First-principles data

Li2BeF4 [Ama2] by r²SCAN+rVV10 -> formation energy -3.31 eV/atom [experimental value: Li2BeF4 (R-3): formation enthalpy -2274 kJ/mol (298 K)]